Simulation summary

Within DFT-PBE, BeSnO3 (R-3c) is found to have a calculated band gap E_g of 2.32 eV.